Simulation summary

Calculations on the etch step (*Ge)3GeH + F2(g) → (*Ge)2GeHF + *GeF (F2 breaking the Ge-Ge back bond) on slab of Ge(111) whose top-layer atoms are each capped with one H (periodic slab with a lateral area of 1.25 nm²) with r²SCAN+rVV10 yield a product-state Ge-F distance, shorter of the two newly formed bonds of 1.78 Å and a d_FS(Ge-F), longer of two new bonds of 1.82 Å.